Computed values

Compound & Symmetry & System & Theory & Remark & Substitutional energy [eV] \\
\hline
orthorhombic strontium hafnate & Cmcm, #63 & Ca$_\text{Sr}$ center (4-fold site), 1 out of 8 & HSE06 & - & 0.1 \\
tetragonal HgS$_{2}$Zn & I$\bar{4}$2d, #122 & Ga$_\text{Zn}$ center, 1 out of 8 & MACE-MPA-0 (machine-learned potential) & - & 0.2 \\
tetragonal GaIn$_{4}$N$_{5}$ & I$\bar{4}$, #82 & Si$_\text{N}$ center (next to 4 In), 1 out of 15 & SevenNet-l3i5+D3(BJ) (machine-learned potential) & - & 2.9 \\
trigonal niobium monosulfide & P$\bar{3}$m1, #164 & Na$_\text{Nb}$ center, 1 out of 18 & PET-OMat-S (machine-learned potential) & - & -0.2 \\
orthorhombic AgAlSe$_{4}$Sn & Imma, #74 & P$_\text{Se}$ center (next to 1 Ag, 2 Al and 1 Sn), 1 out of 16 & PBEsol & - & 1.5 \\
monoclinic As$_{7}$In$_{8}$P & Cm, #8 & S$_\text{As}$ center (site 4 of 7), 1 out of 21 & N12 & doubtful: it includes the strain energy of another functional's geometry & -0.1 \\
In3SbTe2 & P-3m1 & Se substituting for Te, 1 in 8 & PBEsol & - & -0.2 \\
monoclinic In$_{5}$RbS$_{8}$ & C2/m, #12 & I$_\text{S}$ center (site 4 of 4), 1 out of 16 & r2SCAN+SOC & doubtful: it includes the strain energy of another functional's geometry & 1.2 \\
half-Heusler GeIrTa & - & Ru$_\text{Ir}$ center, 1 out of 8 & revTPSS & doubtful: it includes the strain energy of another functional's geometry & 1.3 \\
hexagonal AlC$_{2}$Ta$_{2}$Ti & P6$_{3}$/mmc, #194 & Si$_\text{Al}$ center, 1 out of 8 & r2SCAN & - & 0.3 \\
tetragonal CoMg$_{4}$ & I4/m, #87 & Li$_\text{Mg}$ center, 1 out of 20 & HSE06 & - & 0.3 \\
monoclinic Ge$_{2}$Pd$_{3}$Pt & C2/c, #15 & Bi$_\text{Ge}$ center, 1 out of 8 & HSE06 & doubtful: it includes the strain energy of another functional's geometry & 1.3 \\
α-quartz silica & - & Cd$_\text{Si}$ center, 1 out of 18 & MACE-MPA-0 (machine-learned potential) & - & 9.6 \\
hexagonal FeHf$_{6}$In$_{2}$ & P$\bar{6}$2m, #189 & Zn$_\text{In}$ center, 1 out of 6 & PET-OMat-S (machine-learned potential) & - & 0.2 \\
majindeite (Mg$_{2}$Mo$_{3}$O$_{8}$) & - & Ga$_\text{Mo}$ center, 1 out of 6 & HSE06 & doubtful: a label or description may not fit the structure that was computed & 1.4 \\
YCuO3 & Pbcm & S substituting for O (next to 2 Cu), 1 in 24 & PBEsol & - & 2.1 \\
rhombohedral GaHf$_{2}$N & R$\bar{3}$m, #166 & Pb$_\text{Hf}$ center, 1 out of 14 & optB88-vdW & doubtful: it includes the strain energy of another functional's geometry & 3.6 \\
Sc8Bi3AsTe4 & R-3m & Cl substituting for Te (site 1 of 2), 1 in 8 & r2SCAN+SOC & doubtful: it includes the strain energy of another functional's geometry & -0.1 \\
rhombohedral AlGaS$_{3}$ & R32, #155 & Sb$_\text{S}$ center (site 1 of 2), 1 out of 24 & LDA & doubtful: it includes the strain energy of another functional's geometry & 3.4 \\
rhombohedral Cl$_{6}$LiNa$_{2}$Tl & R3, #146 & Pb$_\text{Na}$ center (site 1 of 2), 1 out of 6 & MS-B86bl & doubtful: it includes the strain energy of another functional's geometry & 1.6 \\
tetragonal magnesium orthotitanate & P4$_{1}$22, #91 & Zr$_\text{Ti}$ center, 1 out of 4 & PBEsol & - & -0.4 \\
CrB-type niobium monoboride & - & P$_\text{B}$ center, 1 out of 14 & r2SCAN & - & 0.7 \\
tetragonal AlHfIr$_{2}$Sr & I$\bar{4}$m2, #119 & Ta$_\text{Hf}$ center, 1 out of 5 & PBEsol & - & 0.6 \\
tetragonal AgBHg$_{2}$Se$_{4}$ & I$\bar{4}$, #82 & Bi$_\text{Hg}$ center (site 1 of 2), 1 out of 8 & r2SCAN & doubtful & 0.9 \\
cubic VZn$_{7}$ & Fm$\bar{3}$m, #225 & Hg$_\text{Zn}$ center (next to 12 Zn), 1 out of 28 & r2SCAN & doubtful & 0.2 \\
Pt5GaBi & P4/mmm & Pb substituting for Bi, 1 in 4 & PET-OMat-S (machine-learned potential) & - & 0.0 \\
rhombohedral LaO$_{12}$Sb$_{5}$ & R$\bar{3}$m, #166 & Sc$_\text{La}$ center, 1 out of 4 & r2SCAN & - & 2.6 \\
hexagonal BaFeO$_{3}$ & - & Cd$_\text{Fe}$ center (site 2 of 2), 1 out of 6 & PBEsol & - & 2.9 \\
Pt & Fm-3m & Sn substituting for Pt, 1 in 27 & r2SCAN & doubtful & -1.5 \\
tetragonal Ge$_{6}$SiSn & I$\bar{4}$, #82 & Pb$_\text{Ge}$ center (site 2 of 3), 1 out of 24 & PBEsol & - & 0.9 \\
GaI2 & C2/m & Zn substituting for Ga, 1 in 8 & HSE06+D3(BJ) & - & 1.0 \\
monoclinic Al$_{4}$AsGa$_{3}$P$_{6}$ & Cm, #8 & Si$_\text{Ga}$ center (site 1 of 3), 1 out of 9 & PET-OMat-S (machine-learned potential) & - & 0.7 \\